Computed values

When a random alloy of Mo0.943W0.057Se2 in R3m is calculated with r2SCAN+rVV10, the mean nearest neighbour distances (Mo–Se) is 2.53 Å and the mean nearest neighbour distances (W–Se) is 2.53 Å.